DFT results

When Sn$_{4}$Co(100) [P4/nbm] (d$_{slab}$ = 9.3 Å) is calculated with DFT-LDA, the density of states N(E) averaged over approximately E$_{F}$ ± 0.2 eV is 0.722 states/eV per atom.